formula; system; method; remark; result
bilayer of GaSe-type Ga2SeTe (Se-Ga-Ga-Te from the bottom) on ZrSe2 in AbC AccA stacking; stacking written from the bottom layer up, anion sites capitalized, lattice mismatch fully accommodated by strain; DFT-LDA; "not checked against measurements; rough, as the gap is nearly or fully closed"; "interlayer spacing between the facing atomic planes 2.947 Å; electrostatic potential step (vacuum above minus below) 514.1 mV; interlayer shear mode of rigid layers 15.6 cm-1; interlayer breathing mode of rigid layers 30.9 cm-1"
bilayer of α-In2Se3-type Ga2Te3 (fourfold side up) on α-In2Se3-type Ga2Te3 (fourfold side down) in AbBcA BcAaB stacking; registry given bottom first, anions in caps; optB86b-vdW; "not checked against measurements; rough, as the gap is nearly or fully closed; a layer's own planes slip at some shifts, so it may keep its form only by symmetry; sensitive to the choice of valence shells"; interlayer spacing between the facing atomic planes 3.009 Å
3R-like WSi2N4 homobilayer with the stacking sequence AbBcBbA BcCaCcB; 1 GPa pressure applied perpendicular to the layers, first letter is the lowest site, anion sites in capitals; DFT-LDA; not checked against measurements; "interlayer spacing between the facing atomic planes 2.881 Å; electrostatic potential step (vacuum above minus below) 184.5 mV; interlayer shear mode of rigid layers 16.8 cm-1; interlayer breathing mode of rigid layers 29.6 cm-1; mean electrostatic potential at the upper layer's atoms minus the lower's 179.7 mV"
a bilayer of α-In2Se3-type In2S3 (fourfold side down) on α-In2Se3-type In2S3 (fourfold side up) in AcBbA BcCaB stacking; under a vertical pressure of 4 GPa, sites lettered from the bottom, anions in capitals; rev-vdW-DF2; "not checked against measurements; a layer's own planes slip at some shifts, so it may keep its form only by symmetry"; "interlayer spacing between the facing atomic planes 2.525 Å; electrostatic potential step (vacuum above minus below) 23.3 mV; interlayer shear mode of rigid layers 25.9 cm-1; interlayer breathing mode of rigid layers 44.1 cm-1; mean electrostatic potential at the upper layer's atoms minus the lower's 25.6 mV"